Computed values

* orthorhombic Cu3Pd4Te [Fmmm]: r2SCAN meta-GGA states at Fermi level with spin-orbit coupling 0.41 per eV per atom
* rhombohedral Al2ScY4 [R-3m]: r2SCAN meta-GGA quadrupole coupling size (Al) 0.196 MHz, highest NQR line (Al) 0.059 MHz